DFT results

Calculations on a free-standing α-PbO2-type (Pbcn) TiO2(100) slab with 2 cation layers (orientation given in the axes of a 4.5 × 5.5 × 4.9 Å cell, both faces clean) with PBEsol on r2SCAN+rVV10 geometries (remark: not checked against measurements; these methods wrongly put other TiO2 phases below rutile) yield a total energy of the uncleaved crystal relative to that of bulk rutile (space group P42/mnm) of -23.0 meV per cation.